Simulation summary

crystal & space group & functional & energy relative to the P6322 structure [meV/atom] \\
\hline
SiS₂ & P6₃/mmc, #194 & r²SCAN+D4 & 285.8 \\